Calculated properties

[HSEsol] Be3HgMgZnTe6 (Cm, #8): me* = 0.47 mₑ
[LDA] KAgF5, (100)-oriented film, about 13 Å thick (on the ordered crystal's own axes): mean density of states in a window of roughly ±0.2 eV centred on EF = 0.078 states/eV per atom
[rev-vdW-DF2] ScCoC2, (100) film, about 12 Å thick: mean density of states in a window of roughly ±0.2 eV centred on EF = 0.274 states/eV per atom
[r²SCAN] Na4CuAgCl6 (Cmmm, #65): bulk modulus K = 33 GPa
[r²SCAN+D3(BJ)] Ta2Sn3Se10 (P-1), neutral Se vacancy (site 2 of 5), 30-atom cell: mean radial displacement of the defect's first coordination shell (positive outward) = 0.326 Å, largest displacement of a host atom = 0.456 Å
[LDA] MoPt2-type WPt2, Ir dopant on a Pt site, 1 in 18 (remark: doubtful: it includes the strain energy of another functional's geometry): ΔE_sub = 0.1 eV
[TM] Mg8C8GeN15 (C2/m, #12), far pair (remark: doubtful: it includes the strain energy of another functional's geometry): pair binding energy (negative = bound) = -0.071 eV
[HSE12] EuRu2Si2 (I4/mmm, #139): mean density of states in a window of roughly ±0.4 eV centred on EF = 0.208 states/eV per atom, spin polarisation of the electronic states near the Fermi level = 29.58 %, largest single-site spin moment (m_max) = 6.963 μB
[SevenNet-0 (machine-learned potential)] Pd2Co2Ni2Si2Ge (Pm, #6): polycrystalline transverse sound velocity = 2.340 km/s, Debye temperature from elastic constants = 339.1 K
[MACE-MPA-0 (machine-learned potential)] Fe6IrPtAl8 (I4/mmm, #139): volume = 12 Å^3/atom
[r²SCAN] NaBa2RuO6, (110)-oriented film, about 12 Å thick, with S for the outermost O: calculated E_gap = 0.0 eV
[PBEsol] Ag3P11 (Cm, #8), Pb dopant on a P site (site 5 of 7), 1 in 22: ΔE_sub = 1.1 eV
[r²SCAN+rVV10] Sn2O3 (R-3, #148): volume = 17 Å^3/atom
[SOGGA11] CrGaAl2 (I4/mmm, #139), Fe dopant on a Cr site, 1 in 8: mean density of states in a window of roughly ±0.4 eV centred on EF = 0.388 states/eV per atom, total spin moment ms of the cell = 0.092 μB, largest single-site spin moment (m_max) = 1.847 μB
[HISS] La3UAs4 (Pm-3m, #221) (remark: doubtful: the cells may be in different spin or electronic states, so their differences needn't come from the stated change): largest single-site spin moment (m_max) = 2.669 μB
[HSE06] Fe5O8 (C2/m), (110) surface, 4.8 Å film: largest single-site spin moment (m_max) = 4.109 μB
[PBEsol+D3] S (C2221, #20): calculated E_gap = 1.6 eV; vs experiment: S (orthorhombic, Fddd): band gap 2.6 eV
[HSE06] La5Ag2Sb (I4/mcm), Li substituting for Ag, 1 in 8: mean density of states in a window of roughly ±0.4 eV centred on EF = 0.926 states/eV per atom
[optB88-vdW] PtSSe (P-3m1, #164), isolated sheet, 4 layers: energy of cleavage = 0.6 J/m^2
[r²SCAN+SOC] RbLi2F3 (Immm, #71), (100) surface plane, 7.7 Å film: EA = 0.5 eV
[r²SCAN+rVV10] VMoF6 (R-3), (10-10) surface, 4.5 Å film (remark: doubtful: it includes the strain energy of another functional's geometry): γ_surf = 0.7 J/m^2
[r²SCAN] MgZn3SeTe3 (Cm, #8), (010) surface plane, 8.5 Å film: EA = 3.2 eV
[LDA] Bi2SSe2 (R3m, #160), isolated sheet, 2 layers (remark: doubtful): ionization energy = 6.4 eV
[WC] Mg2CdHgTe4 (P3m1, #156): calculated largest energy gap near the Fermi level = 0.777 eV, calculated energy of the lowest unoccupied state relative to the highest occupied state = 0.777 eV